Compound & Space group & Method & Result \\
\hline
cubic cesium calcium plutonium oxide Cs$_4$CaPu$_3$O$_{12}$ & Im-3m & DFT-r2SCAN & nearest neighbours (Pu–O) 1.91 Å; nearest neighbours (Ca–O) 2.47 Å; nearest neighbours (Cs–O) 3.10 Å \\
monoclinic strontium bismuth gold selenide SrBiAuSe$_3$ & P2$_1$/m & r²SCAN+rVV10 & mean Bader charge (Sr) 1.50 e; mean Bader charge (Bi) 1.13 e; mean Bader charge (Au) -0.07 e; mean Bader charge (Se) -0.86 e \\
Sn2SbSe & P4mm & r²SCAN+rVV10 & calculated band gap 0.0 eV \\
rhombohedral Sr-Mg-Zn-In compound SrMg$_2$Zn$_2$In$_2$ & R-3m & DFT-r2SCAN & permittivity at 633 nm (ε1) 4.0; permittivity at 633 nm (ε2) 31 \\